First-principles data

## ferroelectric orthorhombic HfO2 (space group Pca21) with 3.12% of the anion sites occupied by N and 3.12% by F, Pbcm-mediated uniform switching, O displaced through the metal planes, Hf32O60N2F2 supercell, no external stress
r2SCAN+rVV10 results
mean travel of the anions relative to the cations: 0.703 Å
effective charge of an anion over its travel: -1.98 e